DFT results

Crystal; System; Theory; Remark; Result
the aqueous cleavage of the Zr-N bond of Zr(OH)3-NHZr(OH)3 (a cluster model of the oxidised surface of a nitride of Zr) by OH⁻; 3 further explicit waters, etchant at 1 mol/L, hydrolysis; PBE0-D3(BJ)/SMD//B3LYP-D4; "this method missed its lab check; the change with temperature is unreliable; rough, as its top isn't a saddle; the metal has fewer neighbors than in many solids, so may react far more easily than its film; the metal may hold too few waters; ωB97M-V's barriers on metals are below measured ones; forms with a further bridge, which can be much lower, were left out"; log10 of the Eyring rate per bond in s⁻¹ (80 °C, 1 mol/L of etchant) 7.0
aqueous-phase silicon–nitrogen bond hydrolysis assisted by H₃PO₄ in silicon nitride modeled as the SiF₃-NH₂ cluster; 3 extra explicit H2O, [etchant] = 1 M, associative pathway; r²SCAN-D4/SMD//B3LYP-D4; "this method missed its lab check; the change with temperature is unreliable; ωB97M-V's Si-N barriers are far below those from measured etch rates"; "log10 of the Eyring rate per bond in s⁻¹ (80 °C, 1 mol/L of etchant) 3.9; log10 of the Eyring rate per bond in s⁻¹ (160 °C, 1 mol/L of etchant) 5.8"
aqueous cleavage of the Zn-O bond of Zn(OH)(H2O)2-OIn(OH)2(H2O) (a cluster model of an oxide of In, Ga, Zn or Sn, such as IGZO or ITO) by water; hydrolysis in pure H₂O, 3 explicit waters in addition to the reactants; LC-ωPBE-D3(BJ)/SMD//B3LYP-D4; "this method missed its lab check; the change with temperature is unreliable; the metal has fewer neighbors than in many solids, so may react far more easily than its film; the metal may hold too few waters; ωB97M-V's barriers on metals are below measured ones; forms with a further bridge, which can be much lower, were left out"; "log10 of the Eyring rate per bond in s⁻¹ (80 °C, in pure water) 6.4; log10 of the Eyring rate per bond in s⁻¹ (160 °C, in pure water) 5.9"
Si–O bond scission in aqueous SiF₃-OSi(OH)₃, a molecular model of SiO₂, by H2O with the aid of H₂SO₄; extra explicit H2O: 3, etchant: 1 mol/L, preassociated, mechanism: associative; LC-ωPBE-D3(BJ)/SMD//B3LYP-D4; "this method missed its lab check; the change with temperature is unreliable"; "log10 of the Eyring rate per bond in s⁻¹ (80 °C, 1 mol/L of preassociated etchant) 4.2; log10 of the Eyring rate per bond in s⁻¹ (160 °C, 1 mol/L of preassociated etchant) 3.9"
aqueous-phase oxidation of GeF₃-SnH₃ (a model cluster for GeSn) with H₂O₂ at the Ge-Sn bond; 3 extra explicit H2O, [etchant] = 1 M, multistep oxidation pathway; LC-ωPBE-D3(BJ)/SMD//B3LYP-D4; "this method missed its lab check; the change with temperature is unreliable"; log10 of the Eyring rate per bond in s⁻¹ (80 °C, 1 mol/L of etchant) -7.3
aqueous oxidation of the Si-Si bond of SiH2(OH)-Si(SiH3)2GeH3 (a cluster model of SiGe) by HO2⁻; 3 extra explicit H2O, [etchant] = 1 M, multistep oxidation pathway; ωB97M-V/C-PCM//B3LYP-D4; "this method missed its lab check; the change with temperature is unreliable"; log10 of the Eyring rate per bond in s⁻¹ (80 °C, 1 mol/L of etchant) 9.2
B-O bond cleavage in [B(OH)₃-OH]⁻ by HF in aqueous solution; 3 more waters included explicitly, 1 mol dm⁻³ etchant, proceeds dissociatively; PBE0-D3(BJ)/SMD//B3LYP-D4; "this method missed its lab check; the change with temperature is unreliable"; log10 of the Eyring rate per bond in s⁻¹ (80 °C, 1 mol/L of etchant) 7.8
aqueous cleavage of the B-N bond of B(OH)2-NHBH2 (a cluster model of boron nitride) by water; model with 3 extra explicit waters, reacting associatively in pure water; ωB97M-V/C-PCM//B3LYP-D4; "this method missed its lab check; the change with temperature is unreliable; a lower path may exist"; "log10 of the Eyring rate per bond in s⁻¹ (80 °C, in pure water) -6.7; log10 of the Eyring rate per bond in s⁻¹ (160 °C, in pure water) -4.6"
the aqueous cleavage of the Si-O bond of Si((CH2)3NH2)(OH)2-OSiH3 (a cluster model of a low-k film or a silane's monolayer) by HF; 3 further explicit waters, etchant at 1 mol/L, associative path; LC-ωPBE-D3(BJ)/SMD//B3LYP-D4; "this method missed its lab check; the change with temperature is unreliable"; log10 of the Eyring rate per bond in s⁻¹ (80 °C, 1 mol/L of etchant) 4.1
aqueous cleavage of the Si-O bond of Si(OSi(OH)3)(OH)2-OSi(OH)3 (a cluster model of SiO2) by HF with H3O⁺; extra explicit H2O: 3, etchant: 1 mol/L, preassociated, mechanism: associative; r²SCAN-D4/SMD//B3LYP-D4; "this method missed its lab check; the change with temperature is unreliable"; log10 of the Eyring rate per bond in s⁻¹ (80 °C, 1 mol/L of preassociated etchant) 4.0
aqueous cleavage of the Ti-N bond of Ti(OH)3-NHTi(OH)3 (a cluster model of the oxidised surface of a nitride of Ti) by two HF; 3 extra explicit H2O, [preassociated etchant] = 1 M, via initial coordination of the entering group to the metal; PBE0-D3(BJ)/SMD//B3LYP-D4; "this method missed its lab check; the change with temperature is unreliable; rough, as its top isn't a saddle; the metal has fewer neighbors than in many solids, so may react far more easily than its film; the metal may hold too few waters; ωB97M-V's barriers on metals are below measured ones; forms with a further bridge, which can be much lower, were left out"; log10 of the Eyring rate per bond in s⁻¹ (80 °C, 1 mol/L of preassociated etchant) 7.1
cleavage of the Sn–O bond by HF in water for the Sn(OH)₂F-OSn(OH)₃ cluster model of SnO₂; with 3 extra explicit water molecules and 1 M etchant, route where the new group first attaches to the metal; r²SCAN-D4/SMD//B3LYP-D4; "this method missed its lab check; the change with temperature is unreliable; rough, as its top isn't a saddle; the metal has fewer neighbors than in many solids, so may react far more easily than its film; the metal may hold too few waters; ωB97M-V's barriers on metals are below measured ones; forms with a further bridge, which can be much lower, were left out"; log10 of the Eyring rate per bond in s⁻¹ (80 °C, 1 mol/L of etchant) 4.4
oxidation of the Ge–H bond in the germanium cluster model GeH(GeH₃)₂-H by HO₂⁻ in water; one-step oxidation, [etchant] = 1 M, 2 extra explicit H2O; r²SCAN-D4/SMD//B3LYP-D4; "this method missed its lab check; the change with temperature is unreliable; B3LYP-D4 and ωB97M-V disagree, so the saddle may be misplaced; ωB97M-V's barriers for Ge and SiGe are far above those from measured etch rates"; log10 of the Eyring rate per bond in s⁻¹ (80 °C, 1 mol/L of etchant) -0.8
germanium–hydrogen bond hydrolysis in Ge(OH)₃-H by liquid water; model with 3 extra explicit waters, reacting associatively in pure water; LC-ωPBE-D3(BJ)/SMD//B3LYP-D4; "this method missed its lab check; the change with temperature is unreliable; ωB97M-V's barriers for Ge and SiGe are far above those from measured etch rates"; "log10 of the Eyring rate per bond in s⁻¹ (80 °C, in pure water) -10.4; log10 of the Eyring rate per bond in s⁻¹ (160 °C, in pure water) -7.7"
cleavage of the In–O bond by NH₃ in water for the In(OH)₂(H₂O)-OIn(OH)₂(H₂O) cluster model of In₂O₃; with 3 extra explicit water molecules and 1 M etchant, route where the new group first attaches to the metal; r²SCAN-D4/SMD//B3LYP-D4; "this method missed its lab check; the change with temperature is unreliable; the metal has fewer neighbors than in many solids, so may react far more easily than its film; the metal may hold too few waters; ωB97M-V's barriers on metals are below measured ones; forms with a further bridge, which can be much lower, were left out"; log10 of the Eyring rate per bond in s⁻¹ (80 °C, 1 mol/L of etchant) 6.8
aqueous oxidation of the Si-H bond of Si-H at a corner of a ten-atom cage cut from silicon and capped with H, as on a (111) face (a cluster model of silicon) by peracetic acid; one-step oxidation, [etchant] = 1 M, 3 extra explicit H2O; LC-ωPBE-D3(BJ)/SMD//B3LYP-D4; "this method missed its lab check; the change with temperature is unreliable; B3LYP-D4 and ωB97M-V disagree, so the saddle may be misplaced"; log10 of the Eyring rate per bond in s⁻¹ (80 °C, 1 mol/L of etchant) -11.7